When hexagonal Cu4 Pd1 Sr1 in P-6m2, No. 187 is calculated with AM05 (remark: doubtful: the k-mesh, or the interpolation on it, may be too coarse), the density of electronic states g(E) within roughly 0.2 eV on either side of the Fermi level is 0.296 states/eV per atom.